An ordered monolayer of the carboxylic acid C11H5F17O2 (R-COOH → RCOO* + ½ H2, R = 1H,1H,2H,2H-perfluorodecyl) on bare (0001)-oriented ruthenium surface (coverage 2.65 molecules nm⁻², 1 per surface cell) was studied in optB88-vdW on rev-vdW-DF2 geometries (remark: not checked against measurements; noisy by about 0.05 eV), where its work function of the uncoated surface equals 5.33 eV.
Within rev-vdW-DF2, an ordered monolayer of the thiol C6H6S (R-SH → RS* + ½ H2, R = phenyl) on bare (100)-oriented copper surface (coverage 5.26 molecules nm⁻², 2 per surface cell) (remark: not checked against measurements) is found to have a work function of the uncoated surface of 4.81 eV.
Within rev-vdW-DF2, an ordered monolayer of the thiol C10H5F17S (R-SH → RS* + ½ H2, R = 1H,1H,2H,2H-perfluorodecyl) on bare (111)-oriented gold surface (coverage 2.75 molecules nm⁻², 1 per surface cell) (remark: not checked against measurements; without the herringbone reconstruction) is found to have a work function of the uncoated surface of 5.47 eV.
An ordered monolayer of the sulfonic acid C6H6O3S (R-SO3H → RSO3* + ½ H2, R = phenyl) on bare (110)-oriented tungsten surface (coverage 3.54 molecules nm⁻², 1 per surface cell) was studied in optB88-vdW on rev-vdW-DF2 geometries (remark: not checked against measurements; noisy by about 0.05 eV), where its work function of the uncoated surface equals 5.06 eV.